Sn3Si3C4Ge2 [#8] by PET-OMAD-S (machine-learned potential) → bulk modulus 117 GPa
CsGeClI2 [#47] by DFT (PBEsol) → bulk modulus 22 GPa
MnCoFe6 [R-3m] by MEAM (force field) → bulk modulus 173 GPa
CsCl-type HfCo by DFT (r2SCAN) (remark: not the ground state) → bulk modulus 153 GPa